DFT results

Sc₁₁Os₄ (No. 225) | r2SCAN | net magnetization 0.00 Bohr magnetons per atom